1. Sr3Zr2NbO9 (P-3m1), uniaxial strain ∥ [11-20]: +2.25%, transverse dimensions constant: PBE (remark: doubtful: the cell may not be fully relaxed) average nearest-neighbor distance 2.222 Å, shortest center-to-vertex distance in the Sr coordination polyhedron 2.890 Å, longest Sr–neighbour distance in the first coordination sphere 2.993 Å
2. ZrSnS4, freestanding sheet, εyy = +3%, other strain components zero, y in-plane and ⊥ shortest lattice vector: PBEsol average nearest-neighbor distance 2.547 Å, thickness between the outermost atoms 2.874 Å, shortest center-to-vertex distance in the Zr coordination polyhedron 2.545 Å, longest Zr–neighbour distance in the first coordination sphere 2.641 Å
3. YTe3 (Cmcm), +4.5% shear strain between [010] and [001]: PBE+D3(BJ) average nearest-neighbor distance 3.086 Å, shortest center-to-vertex distance in the Te coordination polyhedron 3.023 Å, longest Te–neighbour distance in the first coordination sphere 3.305 Å
4. HfTaSe4, freestanding sheet, biaxial in-plane strain ε = +3%: PBE average nearest-neighbor distance 2.649 Å, thickness between the outermost atoms 3.167 Å, shortest center-to-vertex distance in the Hf coordination polyhedron 2.696 Å, longest Hf–neighbour distance in the first coordination sphere 2.705 Å
5. RuAg (P-6m2), fixed CoAg cell: PBE average nearest-neighbor distance 2.709 Å, avg. NN distance at the Ru site (12 neighbors) 2.744 Å
6. Ga2B4N3P3 (P3m1), fixed Al2B4N3P3 cell: rev-vdW-DF2 (remark: doubtful: a control may not isolate what it is meant to, or may not be quite as described) average nearest-neighbor distance 1.844 Å, average Ga-site bond length (first coordination sphere) 1.807 Å
7. ordered Ga0.25Al0.75N (Cm), biaxially strained by -2.25% in the (001) plane, cell otherwise fixed: PBEsol average nearest-neighbor distance 1.869 Å, shortest center-to-vertex distance in the N coordination polyhedron 1.857 Å, longest N–neighbour distance in the first coordination sphere 1.923 Å
8. HfVSe4 (Pc), biaxially strained by +1.5% in the (001) plane, cell otherwise fixed: PBEsol average nearest-neighbor distance 2.464 Å, shortest center-to-vertex distance in the Se coordination polyhedron 2.374 Å, longest Se–neighbour distance in the first coordination sphere 2.870 Å
9. Cu2SnPd (P-6m2), on the lattice of Cu2SnBi: PBE average nearest-neighbor distance 2.661 Å, avg. NN distance at the Pd site (6 neighbors) 2.791 Å
10. In2Al3N5 (R-3m), on the lattice of In2Sc3N5: PBEsol average nearest-neighbor distance 2.247 Å, avg. NN distance at the Al site (6 neighbors) 2.210 Å
11. SnSi9 (R3m), on the lattice of GeSi9: PBEsol average nearest-neighbor distance 2.331 Å, avg. NN distance at the Sn site (4 neighbors) 2.486 Å
12. Sc3AlB2N6 (Cm), on the lattice of Ga3AlB2N6: rev-vdW-DF2 average nearest-neighbor distance 1.691 Å, average Sc-site bond length (first coordination sphere) 2.049 Å
13. Hf2ZrMoN4 (P3m1), uniaxial strain ∥ [11-20]: +2.4%, transverse dimensions constant: PBEsol average nearest-neighbor distance 2.243 Å, shortest center-to-vertex distance in the N coordination polyhedron 2.211 Å, longest N–neighbour distance in the first coordination sphere 2.356 Å
14. Li2AlInI6 (Fm-3m), fixed Li2ScInI6 cell: PBE average nearest-neighbor distance 3.170 Å, avg. NN distance at the Al site (6 neighbors) 2.808 Å
15. Li2GeO3 (Cmc21), biaxially strained by +1% in the (010) plane, cell otherwise fixed: PBE average nearest-neighbor distance 1.832 Å, shortest center-to-vertex distance in the O coordination polyhedron 1.740 Å, longest O–neighbour distance in the first coordination sphere 1.981 Å
16. ScSbSeTe2, sheet: PBE average nearest-neighbor distance 2.874 Å, thickness between the outermost atoms 6.996 Å, lattice parameter a 4.158 Å, avg. NN distance at the Sc site (6 neighbors) 2.952 Å